YMgAl (R-3m)
functional: r2SCAN
ΔH_f: -0.33 eV atom⁻¹